When the gas-phase reaction LaCp2I → LaCp2 + I is calculated with CCSD(T)//PBE0-D3(BJ) (remark: not checked against measurements; a large T1 diagnostic), the BDE_298 is 402.0 kJ mol⁻¹.

When the transition state of the gas-phase oxidative addition Pt(CH3)2(cod) + HI → PtH(CH3)2(cod)I (singlet path; cod: 1,5-cyclooctadiene) is calculated with ωB97X-D3(BJ), the magnitude of ν$_{imag}$ is 197 cm^-1 and the net Hirshfeld charge on the first reactant moiety is 0.14 e.

We ran r²SCAN on a vacancy of Ga in wurtzite GaN (space group P63mc) (net spin 2 μB at charge -1 and 1 μB at charge -2) (remark: from an extrapolated curve; such barriers missed their lab check, and real ones can be far lower) and found that its ΔE$_b$ for hole capture, q = -2 (classical, from potential energy curves along the configuration coordinate) is 1.18 eV.

When the gas-phase DI channel e⁻ + WClBr → 2e⁻ + WCl⁺ + Br is calculated with B2GP-PLYP-D3(BJ)//ωB97X-D3(BJ) (remark: not checked against measurements; a ground state's spin is unsure), the minimum energy thermochemically required for the reaction at 0 K is 11.85 eV.

When the gas-phase reaction Bi(NiPr2)3 → Bi(NHiPr)(NiPr2)2 + propene is calculated with transition-state theory on PBE0-D3(BJ) (remark: not checked against measurements), the log10 of the HPL rate constant k∞ in s⁻¹ at 200 °C is -12.2, the log10 of the HPL rate constant k∞ in s⁻¹ at 300 °C is -7.7 and the log10 of the HPL rate constant k∞ in s⁻¹ at 400 °C is -4.5.

When the gas-phase dissociation InMe3(PMe3)⁺ → InMe3⁺ + PMe3 is calculated with ωB97M-V//ωB97X-D3(BJ) (remark: not checked against measurements), the D(0 K) is 1.55 eV.

When one H trapped in an O vacancy in amorphous In$_2$O$_3$ (charge +1, with H bonded to In at 1.88 Å, In at 1.95 Å, and 2.48 Å from the nearest O) is calculated with r²SCAN (remark: a learned potential made the glass; this method's wavenumbers just missed their lab check), the highest H vibrational frequency in the harmonic approximation is 1441 cm^-1 and the net charge on H by Bader partitioning is -0.45 e.

We ran r²SCAN+rVV10 on a freestanding (10$\bar{1}$0)-oriented film of wurtzite AlN (P63mc, 2 cation layers thick) (bare) (remark: not checked against measurements; it may have no barrier to the lower form; only metastable; the k-mesh can miss a band edge) and found that its ionisation energy I (mean of top and bottom faces) is 5.92 eV, its EA (average of both surfaces) is 2.87 eV and its theoretical E$_{gap}$ (counting any surface states) is 3.0 eV.

When nucleophilic cleavage of the Si–O bond in Si(OH)F$_2$-OH by aqueous F⁻ (3 further explicit waters, etchant at 1 mol/L, associative path) is calculated with ωB97M-V/SMD//B3LYP-D4 (remark: this method missed its lab check), the ΔE$_{elec}$ of the reactant complex vs. separated reactants is -64.9 kJ mol⁻¹, the relative electronic energy of TS1 (Si–F bond forming, separated reactants = 0) is -54.0 kJ mol⁻¹, the E$_{el}$(INT1, adduct) − E$_{el}$(separated reactants) is -93.7 kJ mol⁻¹, the electronic energy at the second saddle point (forming Si···O bond) with the separated reactants taken as zero is -56.8 kJ mol⁻¹, the electronic energy of the addition intermediate Int2 relative to the separated-reactant asymptote is -61.8 kJ mol⁻¹ and the electronic energy of the third transition state (2 hydrogen transfers) with respect to the isolated reactants is -17.2 kJ mol⁻¹.

When the gas-phase reaction Zr(MeCp)(NEtMe)3 → Zr(MeCp)(NEtMe)2 + NEtMe is calculated with PBE0-D3(BJ) (remark: not checked against measurements), the BDE_298 is 329.4 kJ mol⁻¹ and the ΔrS(298 K, 1 bar) is 216 J/(mol K).

When the gas-phase dissociative ionization e⁻ + Ta(NtBu)(OH) → Ta(OH)⁺ + NtBu + 2 e⁻ is calculated with ωB97M-V//ωB97X-D3(BJ) (remark: not checked against measurements; spin-contaminated; a ground state's spin is unsure), the minimum energy thermochemically required for the reaction at 0 K is 12.91 eV.

When CHCCHO adsorbed on Cu(111) is calculated with detailed balance with unit sticking on r²SCAN+rVV10//rev-vdW-DF2 (remark: the same calculation in rev-vdW-DF2 missed its lab check on binding energies), the log10 of the thermal desorption rate constant k$_{des}$ in s⁻¹ at 200 °C is -5.9, the log10 of the thermal desorption rate constant k$_{des}$ in s⁻¹ at 300 °C is -1.7 and the log10 of the thermal desorption rate constant k$_{des}$ in s⁻¹ at 400 °C is 1.2.